reaction AlI3* → AlI2* + I* on Al-terminated θ-CuAl2(001) precovered with 2.2 dmap per nm², 1.83 nm² cell, dmap: 1-dimethylamino-2-propoxide by RPBE//rev-vdW-DF2 (remark: the surface itself rearranges) -> activation energy from the adsorbed reactant 0.14 eV
CH3CH2I* → C2H5* + I* on EtCp-precovered Mo(110) (2.3 EtCp/nm²), slab cell with a surface area of 1.75 nm² by optB88-vdW//rev-vdW-DF2 (remark: the same calculation in rev-vdW-DF2 missed its lab check on clean surfaces' barriers; the barrier may be too high, as the path starts above the reactants' lowest state; the barrier may be too low, as DFT didn't follow the whole path) -> activation energy from the adsorbed reactant 0.39 eV, Ea,rev (from separately adsorbed products) 2.16 eV
reaction Co(iPr-amd)2* → Co(iPr-amd)* + iPr-amd* on Co/Si-terminated CoSi(100) precovered with 1.9 N(CH3)2 per nm², 1.56 nm² cell, iPr-amd: N,N'-diisopropylacetamidinate by rev-vdW-DF2 (remark: this method missed its lab check on clean surfaces' barriers; close to its periodic image, so may depend on the cell's size; the barrier may be far too high, as the path may not begin at the reactant's lowest pose; the surface itself rearranges; the layer rearranges into a higher form than its reference, and a lower one may exist; only an estimate, as no saddle converged) -> activation energy from the adsorbed reactant 2.30 eV
reaction Rh(EtCp)(CO)2* → Rh(EtCp)(CO)* + CO* on Rh(111) precovered with 10.2 O per nm², slab cell with a surface area of 1.57 nm² by RPBE//rev-vdW-DF2 (remark: the reactant is unbound in this method, so this means little) -> activation energy from the adsorbed reactant 0.24 eV
the reaction CH3OH* → CH2OH* + H* on Mo/Si-terminated tetragonal MoSi2(110) by r2SCAN+rVV10//rev-vdW-DF2 (remark: the same calculation in rev-vdW-DF2 missed its lab check; the barrier may be too low, as DFT didn't follow the whole path) -> activation energy from the adsorbed reactant 1.40 eV, apparent activation energy relative to the gas-phase reactant 0.44 eV
step 1,3-cyclohexadiene* → cyclo[CH2CHCHCHCHCH]* + H* on Ru(0001) bearing a precoverage of 2.0 CH2CHCHCH2 per nm², 1.02 nm² cell, chd: 1,3-cyclohexadiene by r2SCAN+rVV10//rev-vdW-DF2 (remark: the same calculation in rev-vdW-DF2 missed its lab check on clean surfaces' barriers; the barrier may be too high, as the path starts above the reactants' lowest state) -> activation energy from the adsorbed reactant 0.37 eV, transition-state energy relative to that on the clean surface, both referenced to the gas phase 0.96 eV
the reaction IrO(CH2CHCH2)* → IrO* + CH2CHCH2* on Ir(100) by r2SCAN+rVV10//rev-vdW-DF2 (remark: the same calculation in rev-vdW-DF2 missed its lab check; DFT didn't follow the whole path) -> activation energy from the adsorbed reactant 0.87 eV
elementary step CH3C(C)CH3* → CH3C(C)CH2* + H* at the Al/Ru-terminated (110) surface of RuAl by r2SCAN+rVV10//rev-vdW-DF2 (remark: the same calculation in rev-vdW-DF2 missed its lab check; the slab's lower magnetic state isn't used) -> activation energy from the adsorbed reactant 0.58 eV